DFT results

| Crystal | Symmetry | System | Functional | ΔHf [eV atom⁻¹] |
|---|---|---|---|---|
| Ag2PbIrBr8 | P2/m | - | r2SCAN+rVV10 | -0.52 |
| Mg0.5Zn0.5GeAs2 | I-42d, no. 122 | random alloy | r²SCAN | -0.29 |